Calculated properties

W6PCl17 in C2 by r2SCAN+U+rVV10 => mean Bader effective charge QB of W 1.73 e, mean Bader effective charge QB of P -1.17 e, mean Bader effective charge QB of Cl -0.54 e
La₃InSi in Fmm2 by r²SCAN => mean Bader effective charge QB of La 1.18 e, mean Bader effective charge QB of In -1.61 e, mean Bader effective charge QB of Si -1.92 e
NbFe₃ in R-3m by r²SCAN => mean Bader effective charge QB of Nb 1.00 e, mean Bader effective charge QB of Fe -0.33 e
C14H10CoN6O4 in Cc by r2SCAN+rVV10 => mean Bader effective charge QB of Co 1.41 e, mean Bader effective charge QB of C 0.36 e, mean Bader effective charge QB of O -1.25 e, mean Bader effective charge QB of N -0.54 e, mean Bader effective charge QB of H 0.18 e
V₃PdPt₁₂ in P4/mmm by r²SCAN => mean Bader effective charge QB of V 1.42 e, mean Bader effective charge QB of Pd 0.12 e, mean Bader effective charge QB of Pt -0.37 e
La2O2(CN2) in P63/mmc by r²SCAN => mean Bader effective charge QB of La 2.14 e, mean Bader effective charge QB of C 1.71 e, mean Bader effective charge QB of O -1.36 e, mean Bader effective charge QB of N -1.63 e
NiPt₁₂Zn₃ in P4/mmm by r²SCAN => mean Bader effective charge QB of Ni 0.56 e, mean Bader effective charge QB of Pt -0.25 e, mean Bader effective charge QB of Zn 0.81 e
SrScZrPt₂ in I-4m2 by r²SCAN => mean Bader effective charge QB of Sr 1.35 e, mean Bader effective charge QB of Sc 1.50 e, mean Bader effective charge QB of Zr 1.43 e, mean Bader effective charge QB of Pt -2.14 e
MgRh₃Si₇ in R-3c by r²SCAN => mean Bader effective charge QB of Mg 1.68 e, mean Bader effective charge QB of Rh -1.38 e, mean Bader effective charge QB of Si 0.35 e
CsAuUTe₃ in Cmcm by r2SCAN+rVV10 => mean Bader effective charge QB of Cs 0.77 e, mean Bader effective charge QB of Au -0.40 e, mean Bader effective charge QB of U 1.78 e, mean Bader effective charge QB of Te -0.72 e
In₂Ta₃Se₆ in P-6m2 by r2SCAN+rVV10 => mean Bader effective charge QB of In 0.47 e, mean Bader effective charge QB of Ta 1.53 e, mean Bader effective charge QB of Se -0.92 e
Mn₃Fe₉C₄ in P1 by r²SCAN => mean Bader effective charge QB of Mn 0.67 e, mean Bader effective charge QB of Fe 0.39 e, mean Bader effective charge QB of C -1.37 e